r2SCAN run on Al_Zn with added H near the a-Al2O3/a-InGaZn4O7 interface, z = 0.1 Å into amorphous InGaZn4O7, with z = 0 at interface 1 (remark: one site in one model; the passivant doesn't stay bonded at the defect; its depth differs with its charge; not checked against measurements) finished: binding energy (positive if bound) relative to interstitial H 6.9 Å into the amorphous InGaZn4O7 (Fermi level at the VBM of amorphous InGaZn4O7) = -0.32 eV, binding energy (positive if bound) relative to interstitial H 6.9 Å into the amorphous InGaZn4O7 (Fermi level at mid-gap of amorphous InGaZn4O7) = -0.32 eV, binding energy (positive if bound) relative to interstitial H 6.9 Å into the amorphous InGaZn4O7 (Fermi level at the CBM of amorphous InGaZn4O7) = -0.32 eV
PBEsol + Boltzmann transport run on YNi4B (space group #191) (remark: the same calculation in r2SCAN missed its lab check) finished: phonon-limited resistivity at 295 K (along a) = 28.4 μΩ cm, phonon-limited resistivity at 295 K (along c) = 9.62 μΩ cm, phonon-limited resistivity at 295 K (averaged over directions) = 17.2 μΩ cm
a collision-limit estimate on PBE0-D3(BJ) run on gas-phase reaction NiF2 → NiF + F (remark: not checked against measurements) finished: log10 of an upper bound on the high-pressure rate constant in s⁻¹ (200 °C) = -36.9, log10 of an upper bound on the high-pressure rate constant in s⁻¹ (300 °C) = -27.5, log10 of an upper bound on the high-pressure rate constant in s⁻¹ (400 °C) = -20.9
LC-ωPBE-D3(BJ)/SMD//B3LYP-D4 run on reaction H2O2 + Ge(SiH3)3(OSiH3) → H2O + Ge(SiH3)2(OSiH3)2 in aqueous solution, undissociated solutes at 1 mol L⁻¹ in pure water, no explicit solvent molecules (remark: checked against only a few measurements) finished: Gibbs energy of reaction at 25 °C = -431.2 kJ/mol
transition-state theory on HSE06-D3(BJ)//r2SCAN+rVV10 run on (0001)-oriented β-Si3N4 surface exposing 6.0 Si-H sites/nm² and 6.0 NH sites/nm², reaction Si-H* + RuO4 → Si-(RuO4·H)*, lateral cell area 1.50 nm², under 10 Pa of gas (remark: r2SCAN+rVV10 missed its lab check on sticking probabilities) finished: log10 of the reverse rate constant in s⁻¹ (250 °C) = -23.3, log10 of the reaction probability per collision (250 °C) = -1.0
RPBE//rev-vdW-DF2 run on an adlayer of (CH3)3CN on Mo/Si-terminated tetragonal MoSi2(110), 1.25 nm² cell (remark: not checked against measurements) finished: mean formation energy per adsorbate (0.8 per nm², against CH4(g), NH3(g) and H2(g)) = 3.12 eV, mean formation energy per adsorbate (1.6 per nm², against CH4(g), NH3(g) and H2(g)) = 3.32 eV, mean formation energy per adsorbate (2.4 per nm², against CH4(g), NH3(g) and H2(g)) = 3.50 eV, mean formation energy per adsorbate (3.2 per nm², against CH4(g), NH3(g) and H2(g)) = 3.79 eV
r2SCAN with HSE06 band edges + a polaron self-interaction correction run on HZO (space group #65), Na_Zr (remark: a charge may not be stable; such peaks were too low in GaN) finished: emission peak if radiative (electron capture at charge -2) = 2.85 eV
HSE06 ΔSCF on r2SCAN geometries run on amorphous InGaZnO_x (In/Ga/Zn molar ratio 4/1/1), In atom (with a share of the trapped electrons; neighbours O at 2.09, 2.09 and 2.11 Å; nearest metal Ga at 2.61 Å; 2.21 Å from the defect) at an O vacancy holding one H (charge -1; as H on metal; the missing O was bonded to 3 In and 1 Ga; nearest metals In at 2.2 Å, In at 2.2 Å, Ga at 2.6 Å, In at 2.9 Å and In at 3.0 Å) (remark: not checked against measurements; a learned potential made the glass; metals trap two of the electrons, and in HSE06 such forms are almost never as stable as charge +1; includes a lasting rearrangement of the glass; without the cell's charged background, about 0.2 eV higher per unit of positive charge) finished: core-level In 3d binding-energy shift (relative to its element's mean in the defect-free film) = -0.23 eV